Computed values

Q: What does transition-state theory on HSE06-D3(BJ)//r2SCAN+rVV10 give for the reaction [C2H2O2]H* + RuO4 → [C2H2O2]ORuO2(OH)* at a full inhibitor layer of acetic acid (bound by AcOH + OH* → C2H3O2* + H2O; 3.4 per nm²), less one molecule per cell, on amorphous SiO$_2$ surface with an OH density of 4.1 nm⁻² (at a gas pressure of 10 Pa, in a 1.45 nm² simulation cell) (remark: not checked against measurements; its electronic state is in doubt; one patch of a glass that a learned potential made; the slab has a lower form; with estimated vibrations)?
A: The Arrhenius activation energy of the reaction from the adsorbed state (250 °C) is 1.26 eV, the log10 of the rate constant of the reaction from the adsorbed state in s⁻¹ (250 °C) is -1.1, the log10 of the reverse rate constant in s⁻¹ (250 °C) is -13.3 and the log10 of the reaction probability per collision (250 °C) is -12.4.